DFT results

compound & symmetry & theory & result \\
\hline
Y6PSb5 & C2/m & DFT-r2SCAN & mean interatomic distance between yttrium and its 6 nearest neighbouring atoms 3.065 angstrom \\
Y2Sc2BiTe3 & Cmmm & DFT-r2SCAN & mean interatomic distance between yttrium and its 6 nearest neighbouring atoms 3.040 angstrom \\
monoclinic LaLu$_2$N$_6$Y$_3$ & #5 & DFT-r2SCAN & mean interatomic distance between yttrium and its 6 nearest neighbouring atoms 2.457 angstrom; mean interatomic distance between lutetium and its 6 nearest neighbouring atoms 2.426 angstrom \\
monoclinic PS$_2$Y$_3$ & #12 & DFT-r2SCAN & mean interatomic distance between yttrium and its 6 nearest neighbouring atoms 2.792 angstrom \\
Sr2YScAg2S2Se4 & C2/m & DFT-r2SCAN & mean interatomic distance between yttrium and its 6 nearest neighbouring atoms 2.884 angstrom; mean interatomic distance between scandium and its 6 nearest neighbouring atoms 2.779 angstrom \\